optPBE-vdW predicts that Ta$_{2}$Hf$_{2}$GeSi (P4mm) has a volume of 18.0 Å³ per atom.
HSE06 gives BaW$_{2}$Se$_{6}$ (C2/m) a volume of 28.6 Å³ per atom.
r²SCAN gives Zr$_{2}$RuSi$_{2}$ (Immm) (+1% [001] uniaxial strain, lateral dimensions fixed) a lowest optical phonon at the zone centre (negative if imaginary) of 145.5 cm⁻¹.
PET-MAD-S 1.6 (machine-learned potential) gives MgZnSe$_{2}$ (P3m1) (external pressure of 3 GPa) a volume of 23.3 Å³ per atom.
LDA predicts that Sc$_{2}$MgS$_{4}$ (R3m) has an energy of formation of -1.76 eV per atom.
MACE-MPA-0+D3(BJ) (machine-learned potential) gives As2 Au1 K4 Rb1 (R-3m) an elastic constant C44 of 2.56 GPa and a Poisson's ratio (Hill average) of 0.358.
rVV10 predicts that ZrNbS$_{3}$Te (P3m1) has a computed band gap of 0.00 eV.
SOGGA11-X gives InGaAsSb (P$\bar{4}$m2) a volume of 28.9 Å³ per atom.
HSE12s predicts that Sr2GeSe3 (P-3m1) has a computed band gap of 2.11 eV.
PBEsol+DMFT predicts that Ni$_{3}$Pd (I4/mmm) (constrained to the Pt$_{3}$Pd lattice) has a largest lasting moment of a d shell in the paramagnet of 0.846 μB, a largest instantaneous moment of a d shell of 1.057 μB and a mass enhancement of the quasiparticles of 8.078.
PBEsol gives Li2ZnGeTe4 (I-42m) a bulk modulus of 31 GPa.
PET-OMAD-S (machine-learned potential) gives SrAgAs (P6$_{3}$/mmc) (remark: without LO-TO splitting) a top optical phonon of 185 cm⁻¹.
PBEsol predicts that Ba$_{3}$In$_{2}$O$_{5}$Se (P4/mmm) has a volume of 18.5 Å³ per atom.
r²SCAN predicts that Sc$_{2}$ZrO (Cmmm) has a computed band gap of 0.00 eV.
GFN1-xTB (tight binding) gives Ge$_{3}$Si$_{2}$C (I$\bar{4}$m2) a density of states within about 0.2 eV of the Fermi level of 0.050 states/eV per atom, a shear modulus (Hill average) of 40.22 GPa, a Young's modulus (Hill average) of 105.8 GPa, an elastic constant C11 of 156.7 GPa, an elastic constant C12 of 58.44 GPa and an elastic constant C13 of 71.66 GPa.
PET-OMat-S (machine-learned potential) predicts that ZrWIr$_{6}$ (P$\bar{6}$m2) has a bulk modulus of 299 GPa.